Calculated properties

an As dangling bond (backed by one As, one Ga and one In) with added NH2 near the interface of Al2O3 on As-terminated In0.5Ga0.5As(001), 1.3 Å into the In0.5Ga0.5As from interface 2, the lower As-terminated (001) face of In0.5Ga0.5As against Al2O3 by HSE06 (remark: one site in one model; the passivant also bonds to other atoms; the defect moves or rebonds away from this site; its depth differs with its charge; this method missed its lab check) -> isotropic part of the 75As hyperfine tensor at the atom with the largest spin, charge state -1 172.8 MHz